With rev-vdW-DF2, we obtain for an ordered monolayer of the alcohol C18H38O (R-OH → RO* + H*, R = octadecyl, H* on a surface anion) on clean rutile GeO₂ (110) surface (3.74 molecules per nm², 2 per cell) (remark: not checked against measurements; sensitive to the slab's thickness; protons moved, so the layer isn't quite the equation's product) a ΔE_rxn per molecule (vs uncoated surface + gas, negative if favourable) of -2.90 eV and a grafting energy per unit area from the vapour onto the ungrafted surface (negative = favourable) of -10.8 eV/nm².

Calculations on atomic P on the TiN(100) surface (1.4 P atoms/nm², most stable site) with r²SCAN+rVV10 on rescaled rev-vdW-DF2 geometries (remark: the same calculation in rev-vdW-DF2 missed its lab check on pure metals) yield an energy of adsorption per phosphorus atom from PH₃ gas with 3/2 H₂ gas given off (negative for an exothermic process) of -0.23 eV.

With RPBE, we obtain for NiAl (Pm3̄m) (in tension along [210], other stresses relaxed) (remark: past the first instability in r2SCAN) a σ_true at 30% tensile strain of 19.0 GPa, a σ_true at 32.5% tensile strain of 19.8 GPa, a σ_true at 35% tensile strain of 20.4 GPa, a σ_true at 37.5% tensile strain of 20.6 GPa, a σ_true at 40% tensile strain of 20.5 GPa and a σ_true at 42.5% tensile strain of 20.1 GPa.

With HSE06-D3(BJ)//r²SCAN+rVV10, we obtain for the reaction BH2* → BH* + H* (decomposition of an adsorbed fragment; the group's H moves to a surface C atom that is bonded to its site) at the two atoms of one dimer (C-BH2 and bare C) on otherwise H-covered C(001)-2×1 (diamond) (1.01 nm² cell) (remark: r2SCAN+rVV10 missed its lab check on barriers; the surface rearranged as it relaxed) a forward activation energy of 1.04 eV.